Calculated properties

Compound; Space group; System; Theory; Result; experiment
In2GaAl2N5; R3m; S substituting for N (next to 3 Ga and 1 In), 1 in 15; GGA-PBE; "lattice parameter along the a axis 3.354 Å; c-axis length 41.80 Å; mean distance between the dopant and its 4 nearest neighbours 2.408 Å; relative change in volume per atom 4.825 %"; -
ordered W0.5Mo0.5; Cmmm; (010) facet, 6.7 Å thick film; GGA-PBE; "avg. NN distance rNN 2.685 Å; film thickness (nucleus to nucleus) 4.358 Å; minimum atomic pair distance r_min 2.664 Å"; -
C4 Nb1 Si3; P3m1; point defect Ga_{Nb}, 1 out of 4; PET-OMat-S (machine-learned potential); substitution energy 0.08 eV; -
CdIn2Se4; I-42m; (101) surface, 5.3 Å film; GGA-PBE; ionization energy 5.83 eV; -
ordered TiSnS3.5Te0.5; Pm; point defect V_{S}× (site 7 of 7), 24-atom simulation cell; PBE+D3(BJ); "average outward displacement of the defect's nearest neighbors -0.039 Å; max. displacement of host atoms 0.776 Å"; -
CaC2-type lanthanum dicarbide; -; (110) facet, 11.0 Å thick film; r²SCAN; work function 2.28 eV; -
Au1 Bi1 In1 Ni2; P3m1; -; SevenNet-0 (machine-learned potential); mean atomic volume 18.9 Å3/atom; -
Fe2 Mg1 O3; I4/mmm; -; GGA-PBEsol; "density of states within about 0.2 eV of the Fermi energy 0.330 states/eV per atom; spin polarisation in the vicinity of the Fermi level -95.45 %; maximum spin magnetic moment on a single atom 3.407 μ_B"; -
ordered In0.75Ga0.25Te; P3m1; point defect Pb_{In} (site 2 of 3), 1 out of 12; PBE+D3(BJ); "lattice parameter along the a axis 4.259 Å; c-axis length 17.53 Å; mean distance between the dopant and its 4 nearest neighbours 2.990 Å; relative change in volume per atom 0.566 %"; -
sodium tetrathiostannate; P-421c; (001) facet, 7.0 Å thick film; HSE06@PBE; calculated band gap Eg 3.03 eV; bulk Na4SnS4 (tetragonal, second modification): band gap = 3.25 eV
zincblende aluminum phosphide; -; (110) facet, 11.7 Å thick film; WC; ionization energy 5.70 eV; -
BaPdF4; I4/mcm; neutral Ba vacancy, 24-atom cell; GGA-PBEsol; "calculated maximum gap around the Fermi energy 1.443 eV; calculated gap between the highest occupied and lowest unoccupied levels 0.000 eV"; -